Calculated properties

crystal & space group & system & theory & remark & solute-induced change in volume ΔV per atom of iridium, referenced to the pure matrix [Å³] \\
\hline
tungsten & #229 & ordered alloy formed by replacing 1 out of every 16 W atoms with Ir, neutral W15Ir cell of symmetry Pm-3m & r2SCAN & good to about 1 Å³ & -1.4 \\